Computed values

[DFT (r2SCAN)] the Ir vacancy on fcc Ir(100), in a larger cell of 175 sites, ideal cut (remark: not checked against measurements): formation energy (against the bulk) = 0.69 eV
[ωB97X-D3(BJ)] gaseous MoO2Cl, name: chlorodioxomolybdenum: harmonic wavenumber (mode 1 of 6 in ascending order) = 115 cm-1, harmonic wavenumber (mode 2 of 6 in ascending order) = 170 cm-1, harmonic wavenumber (mode 3 of 6 in ascending order) = 325 cm-1, harmonic wavenumber (mode 4 of 6 in ascending order) = 458 cm-1, harmonic wavenumber (mode 5 of 6 in ascending order) = 1034 cm-1, harmonic wavenumber (mode 6 of 6 in ascending order) = 1088 cm-1
[HSE06 (partly with r2SCAN force constants) + T-matrix and Boltzmann transport] Si, Au_Si, q = -1, defect density 1×10²⁰ cm⁻³, without phonon-carrier scattering (remark: the same calculation in r2SCAN missed its lab check on dopants that give free carriers; rough, as its electronic state depends on the k-points; the force constants are rough): lattice thermal conductivity at 300 K (free paths limited by boundaries to 20 nm) = 11.9 W/(m K), lattice thermal conductivity at 300 K (free paths limited by boundaries to 100 nm) = 20.0 W/(m K), lattice thermal conductivity at 300 K (free paths limited by boundaries to 1000 nm) = 26.0 W/(m K)
[LAK on r2SCAN geometries] amorphous form of InGaZnO4, In atom (bonded to 5 O; 3.82 Å from the defect) at interstitial H (charge +1; as a hydroxyl; nearest metals Zn at 2.3 Å, Zn at 2.3 Å, Zn at 2.5 Å, In at 2.6 Å and Ga at 2.9 Å) (remark: such values missed their lab check, which had only other elements; a learned potential made the glass): quadrupole coupling C_Q of ¹¹⁵In = -184 MHz